Compound; Case; Theory; Remark; Reactive adsorption energy from the gas (negative if exothermic) [eV]
CO on unpassivated Si(111) (2×2) with adatoms and rest atoms; coverage 0.65 per nm², reacted: its C on 2 Si, inserted into a surface bond, and in the surface 1 Si-Si bond opened; ωB97M-V//r2SCAN+rVV10; "the same calculation in r2SCAN+rVV10 missed its lab check; other products may be lower"; -0.38